DFT results

Crystal, Space group, System, Theory, Remark, Result
AlSe2, P1, on the lattice of GaSe2, PBEsol, -, Voigt-Reuss-Hill Poisson ratio ν_VRH 0.214; longitudinal wave speed cL in a polycrystal 3.453 km s⁻¹; vt (polycrystal) 2.082 km s⁻¹; θD^el 237.8 K
nickel tungsten selenide NiWSe4, #13, +1.5% uniaxial deformation along [100], r2SCAN, -, density of states within about 0.4 eV of the Fermi energy 0.622 states/eV per atom; E_strained − E_unstrained 1.078 meV/atom; longitudinal stress in uniaxial tension (+) or compression (−) 1.230 GPa
vanadium molybdenum telluride V2MoTe6, #2, -, BEEF-vdW, -, magnetic moment 0.2 μ_B/atom
ScZrP2, Imma, -, r2SCAN, -, density of states within about 0.4 eV of the Fermi energy 0.336 states/eV per atom; relative energy vs. R-3m ordering -0.071 meV/atom
Co4Ga3Sn intermetallic, #123, +1.5% uniaxial deformation along [100], PET-OMAD-S (machine-learned potential), -, E_strained − E_unstrained 1.089 meV/atom; longitudinal stress in uniaxial tension (+) or compression (−) 1.716 GPa
Co2Zn2CdSn, Amm2, on the lattice of Co2Zn2SnGe, r2SCAN-L, -, density of states within about 0.2 eV of the Fermi energy 0.503 states/eV per atom
MgCdSi2As4, #39, -, r2SCAN+D4, doubtful: it includes the strain energy of another functional's geometry, enthalpy of formation -0.3 eV per atom
AlGaN2, P3m1, at 3 GPa, r2SCAN, -, harmonic mean of the directional hole effective masses 0.699 m_0